Simulation summary

formula & symmetry & system & method & result \\
\hline
AuMnS$_2$ & C2/c, No. 15 & in the unit cell of AuCoS$_2$ & DFT (PBEsol) & electronic DOS in a window of about ±0.2 eV centered on the Fermi energy 0.389 states/eV per atom; spin polarization around the Fermi energy -80.22 %; maximum local spin moment 1.982 μB \\
CoNi$_7$ & Fm$\bar{3}$m, No. 225 & - & AM05 & electronic DOS in a window of about ±0.2 eV centered on the Fermi energy 1.563 states/eV per atom; spin polarization around the Fermi energy -80.45 %; maximum local spin moment 1.627 μB \\
Fe2CoGe & F-43m & +2% biaxial strain in the (110) plane, other dimensions held & WC & electronic DOS in a window of about ±0.2 eV centered on the Fermi energy 0.521 states/eV per atom; ⟨v$_F$⟩ 3.605 10⁵ m/s; spin polarization around the Fermi energy 19.62 %; maximum local spin moment 2.660 μB \\
VCr$_7$ & I4/mmm, No. 139 & at 4 gigapascals & HISS & electronic DOS in a window of about ±0.2 eV centered on the Fermi energy 0.405 states/eV per atom \\
MoMnFeGa & F$\bar{4}$3m, No. 216 & - & DFT (r2SCAN) & electronic DOS in a window of about ±0.2 eV centered on the Fermi energy 0.198 states/eV per atom; ⟨v$_F$⟩ 2.928 10⁵ m/s; isotropic shear modulus μ (Hill approximation) 126.3 GPa; isotropic Young's modulus in the Voigt–Reuss–Hill (VRH) scheme 324.8 GPa; elastic constant C$_{11}$ 400.0 GPa; elastic constant C$_{12}$ 179.3 GPa \\
Si$_3$Ge$_6$C & R3m, No. 160 & - & BEEF-vdW & electronic DOS in a window of about ±0.2 eV centered on the Fermi energy 0.056 states/eV per atom \\
Ba$_2$MgAgAl$_4$ & C2/m, No. 12 & -1.6% strain applied along the [010] axis & hybrid DFT (HSE06) & electronic DOS in a window of about ±0.2 eV centered on the Fermi energy 0.478 states/eV per atom; E$_{strain}$ 1.675 meV/atom; uniaxial stress σ (positive in tension) -1.022 GPa \\
PdFe4Co4Ni & P4mm & - & DFT (PBEsol) & electronic DOS in a window of about ±0.2 eV centered on the Fermi energy 0.666 states/eV per atom; maximum local spin moment 2.736 μB \\
V$_2$MoSi$_2$ & P4/mbm, No. 127 & in the unit cell of Ta$_2$MoSi$_2$ & PBEsol+SOC & electronic DOS in a window of about ±0.2 eV centered on the Fermi energy 0.969 states/eV per atom \\
Ta5CoSi2 & P-4m2 & - & MS0 & electronic DOS in a window of about ±0.2 eV centered on the Fermi energy 0.600 states/eV per atom \\
YPt$_2$B$_2$C (yttrium platinum borocarbide) & I4/mmm, No. 139 & - & DFT (r2SCAN) & electronic DOS in a window of about ±0.2 eV centered on the Fermi energy 0.337 states/eV per atom \\
PtAgCuAl & Pmmm, No. 47 & - & DFT (PBEsol) & electronic DOS in a window of about ±0.2 eV centered on the Fermi energy 0.377 states/eV per atom; ⟨v$_F$⟩ 6.915 10⁵ m/s \\
GdGa$_2$ & P6/mmm, No. 191 & +2% strain applied along the [1$\bar{1}$00] axis & DFT (PBEsol) & electronic DOS in a window of about ±0.2 eV centered on the Fermi energy 0.523 states/eV per atom; ⟨v$_F$⟩ 4.936 10⁵ m/s; spin polarization around the Fermi energy -22.79 %; maximum local spin moment 6.846 μB; E$_{strain}$ 3.878 meV/atom; uniaxial stress σ (positive in tension) 2.944 GPa \\
Sc$_4$PtNi$_2$Al & R$\bar{3}$m, No. 166 & - & hybrid DFT (HSE06) & electronic DOS in a window of about ±0.2 eV centered on the Fermi energy 0.502 states/eV per atom \\
ordered Hf$_{0.5}$Ti$_{2.5}$Sn$_2$ & P4/m, No. 83 & biaxial ε$_∥$ = +1.5%, (001) plane & DFT (r2SCAN) & electronic DOS in a window of about ±0.2 eV centered on the Fermi energy 0.843 states/eV per atom; E$_{strain}$ 5.085 meV/atom; avg. in-plane stress (+ = tension) 3.034 GPa \\
UCoGa$_5$ & P4/mmm, No. 123 & uniaxial [001] strain of +3%, laterally clamped & r²SCAN+SOC & electronic DOS in a window of about ±0.2 eV centered on the Fermi energy 0.740 states/eV per atom; E$_{strain}$ 9.809 meV/atom; uniaxial stress σ (positive in tension) 5.934 GPa \\
BaCa$_2$Pb & Cmcm, No. 63 & - & r²SCAN-L & electronic DOS in a window of about ±0.2 eV centered on the Fermi energy 0.423 states/eV per atom \\
Co$_3$Ni & I4/mmm, No. 139 & +2% strain applied along the [110] axis & MS-B86bl & electronic DOS in a window of about ±0.2 eV centered on the Fermi energy 0.776 states/eV per atom; spin polarization around the Fermi energy -62.78 %; maximum local spin moment 1.901 μB \\
MgRu$_2$P & Cmcm, No. 63 & - & OFR2 & electronic DOS in a window of about ±0.2 eV centered on the Fermi energy 0.548 states/eV per atom \\
Mn$_8$Sn & I4/mmm, No. 139 & uniaxial [001] strain of +2%, laterally clamped & OFR2 & electronic DOS in a window of about ±0.2 eV centered on the Fermi energy 1.149 states/eV per atom \\
Ga$_5$N$_4$P & I$\bar{4}$m2, No. 119 & biaxial ε$_∥$ = +0.5%, (001) plane & DFT (r2SCAN) & electronic DOS in a window of about ±0.2 eV centered on the Fermi energy 0.033 states/eV per atom; E$_{strain}$ 0.409 meV/atom; avg. in-plane stress (+ = tension) 1.096 GPa \\
LaRhNiSnSb & P4/nmm & - & DFT (PBEsol) & electronic DOS in a window of about ±0.2 eV centered on the Fermi energy 0.632 states/eV per atom \\
TiNi$_2$Al & Fm$\bar{3}$m, No. 225 & biaxial ε$_∥$ = +1.6%, (001) plane & DFT (r2SCAN) & electronic DOS in a window of about ±0.2 eV centered on the Fermi energy 0.820 states/eV per atom; ⟨v$_F$⟩ 3.023 10⁵ m/s; E$_{strain}$ 4.214 meV/atom; avg. in-plane stress (+ = tension) 3.336 GPa \\
Sc5Ag4Zn & P4/mmm & -3% uniaxial strain along [110] & r²SCAN+SOC & electronic DOS in a window of about ±0.2 eV centered on the Fermi energy 0.725 states/eV per atom \\
Ag$_5$Li$_4$ & I4/mmm, No. 139 & - & DFT (PBEsol) & electronic DOS in a window of about ±0.2 eV centered on the Fermi energy 0.325 states/eV per atom \\
ZrTaTi$_2$Si$_4$ & Pmmm, No. 47 & - & optB88-vdW & electronic DOS in a window of about ±0.2 eV centered on the Fermi energy 0.542 states/eV per atom \\
KLiIrCl$_6$ & P312, No. 149 & - & MVS & electronic DOS in a window of about ±0.2 eV centered on the Fermi energy 0.649 states/eV per atom; spin polarization around the Fermi energy -97.74 %; maximum local spin moment 0.561 μB \\
La$_2$Cu$_4$P$_3$ & I$\bar{4}$m2, No. 119 & in the unit cell of La$_2$Pd$_4$P$_3$ & hybrid DFT (HSE06) & electronic DOS in a window of about ±0.2 eV centered on the Fermi energy 0.341 states/eV per atom \\
Mg$_4$Pt$_3$In & P4/mmm, No. 123 & - & AM05 & electronic DOS in a window of about ±0.2 eV centered on the Fermi energy 0.316 states/eV per atom \\
LaNiAl & C2/m, No. 12 & [010]–[100] shear strain: +3.38% & r²SCAN+rVV10 & electronic DOS in a window of about ±0.2 eV centered on the Fermi energy 0.446 states/eV per atom; E$_{strain}$ 4.111 meV/atom; stress in shear 1.886 GPa \\
Ir$_2$NiCuAl$_4$ & Amm2, No. 38 & - & WC & electronic DOS in a window of about ±0.2 eV centered on the Fermi energy 0.311 states/eV per atom \\
Ti2VS3Se3 & Cm & - & r²SCAN+D3(BJ) & electronic DOS in a window of about ±0.2 eV centered on the Fermi energy 0.296 states/eV per atom; spin polarization around the Fermi energy 62.09 %; maximum local spin moment 1.116 μB \\